Simulation summary

Compound, Symmetry, Case, Theory, Remark, Highest phonon wavenumber at q = 0 (without LO–TO splitting) [1/cm], measured
CuAu-ordered InGaSb2, P-4m2, -2% uniaxial strain along [110], GGA-PBEsol, without LO-TO splitting, 204, -
tetragonal PtO, -, using the PdO cell parameters, r²SCAN, doubtful: two programs disagree under PBEsol; without LO-TO splitting, 652, "unstrained PtO (P42/mmc): highest zone-centre phonon = 657 cm⁻¹ (B1g, highest of Raman-active modes only, Raman scattering)"
CoZn, P-6m2, +0.75% biaxial strain in the (0001) plane, GGA-PBEsol, without LO-TO splitting, 287, -
TaPd3, Pm-3m, -, PET-OMat-S (machine-learned potential), without LO-TO splitting, 191, -